Simulation summary

r2SCAN run on Gd1 N2 Y1 (R-3m) finished: Gd magnetic moment = 6.92 μB, N magnetic moment = -0.06 μB
r2SCAN run on Al1 Cu2 In1 Se4 (I-42m) finished: average Cu Bader charge = 0.41 e, average In Bader charge = 1.13 e, average Al Bader charge = 2.19 e, average Se Bader charge = -1.04 e
r2SCAN run on Al1 Ga2 Rh1 Sc3 Sn2 (Amm2) finished: Sn 5p orbital occupancy per atom = 3.1, occupied Sn 5p band centre relative to E_F = -3.24 eV
r2SCAN shifted to the HSE06 gap run on γ-CuMoO4 (P-1) finished: RI (long-wavelength limit) = 2.19, high-frequency dielectric constant = 4.80, refractive index n (λ = 589 nm) = 2.27, Δn(λ → ∞) = 0.235, birefringence at 589 nm = 0.301, Abbe number (ν_d) = 18
r2SCAN run on YMg9Pd2 (I41/amd) finished: principal EFG component V_zz at the Y site = -1.55 ×10²¹ V/m², EFG asymmetry parameter η at the Y site = 0.00, principal EFG component V_zz at the Pd site = -1.84 ×10²¹ V/m², EFG asymmetry parameter η at the Pd site = 0.77, absolute value of the nuclear quadrupole coupling constant of palladium = 29.3 MHz, highest-frequency Pd NQR line = 8.06 MHz
r2SCAN+rVV10 run on Ag1 Cl3 K1 Li1 (P21/m) finished: ΔE(VB1–VB2) = 0.00 eV
r2SCAN run on DyZn2 (Imma) finished: principal EFG component V_zz at the Zn site = 4.94 ×10²¹ V/m², EFG asymmetry parameter η at the Zn site = 0.03, absolute value of the nuclear quadrupole coupling constant of zinc = 14.6 MHz, highest-frequency Zn NQR line = 4.37 MHz
r2SCAN+rVV10 run on Bi2Se2S (R3m) finished: ΔE(VB1–VB2) = 0.47 eV